Simulation summary

PBEsol run on NbRhGe in F-43m, #216 (remark: without LO-TO splitting) finished: maximum zone-center phonon frequency (no LO-TO splitting) = 247 cm^-1
HSE06 run on double perovskite Sr2CrSbO6 in C2/m, #12 finished: net magnetization = 0.30 Bohr magnetons per atom
PBEsol run on yttrium indate (YInO3) in P63/mmc, #194 finished: lowest zone-centre optic mode frequency (negative when imaginary) = -76.01 cm^-1
r2SCAN run on Ca5Te3SSe in Cm (remark: without LO-TO splitting) finished: maximum zone-center phonon frequency (no LO-TO splitting) = 227 cm^-1